Calculated properties

When lanthanum incorporated on the zirconium sublattice in monoclinic zirconia in P2_1/c (charge +2, spin 3/2, about C1 symmetry, nucleus: Zr with 7 O at 2.03 to 2.33 Å, 5.72 Å from the atom with the most spin) is calculated with DD-PBE0 on HSE06 geometries (remark: a lower, rearranged state exists; the isotropic part is numerically unsure by about 3 MHz; the isotropic part lacks core polarization), the ⁹¹Zr Fermi contact term A_iso is -2.74 MHz.